Computed values

DFT-r2SCAN gives the (110) surface of HfTiC2 [P4/mmm] (8.9 Å film) (remark: doubtful: it includes the strain energy of another functional's geometry) a surface formation energy of 1.7 J m-2.

DFT-PBE gives a (11-20)-oriented surface of AuCuSn2 [P-6m2, #187] (10.8 Å film) a surface formation energy of 0.7 J m-2.

DFT-PBE predicts that a (001)-oriented surface of cristobalite-type GeO2 [P4_12_12, #92] (9.1 Å film) has a surface formation energy of 1.4 J m-2.

MACE-MPA-0 (machine-learned potential) predicts that a (100)-oriented surface of MgSiO3 [C2/m, #12] (10.3 Å film) has a surface formation energy of 0.9 J m-2.

WC predicts that a (100)-oriented surface of LaPd2Ge2 [I4/mmm, #139] (4.4 Å film) (remark: doubtful: it includes the strain energy of another functional's geometry) has a surface formation energy of 1.2 J m-2.

DFT-PBEsol gives a (110)-oriented surface of WP [I4_1md, #109] (5.7 Å film) a surface formation energy of 2.2 J m-2.

DFT-PBEsol gives a (11-20)-oriented surface of ordered In0.2Al0.8Sb [R3m, #160] (6.6 Å film) a surface formation energy of 0.6 J m-2.

DFT (LDA) gives a (001)-oriented surface of B20 MnSi [P2_13, #198] (9.0 Å film) (remark: doubtful: it includes the strain energy of another functional's geometry) a surface formation energy of 2.5 J m-2.

DFT-PBE predicts that a (0001)-oriented surface of C40 TaSi2 (10.9 Å film) (remark: doubtful: it includes the strain energy of another functional's geometry) has a surface formation energy of 2.4 J m-2.

DFT-PBE gives a (11-20)-oriented surface of ordered Cd0.25Zn0.75S [P3m1, #156] (5.9 Å film) a surface formation energy of 0.4 J m-2.

PET-MAD-S 1.6 (machine-learned potential) predicts that a (010)-oriented surface of ordered W0.75Mo0.25 [Cmmm, #65] (6.7 Å film) has a surface formation energy of 3.4 J m-2.

DFT-PBEsol gives a (101)-oriented surface of RuSn2 [I4/mcm, #140] (6.4 Å film) a surface formation energy of 1.1 J m-2.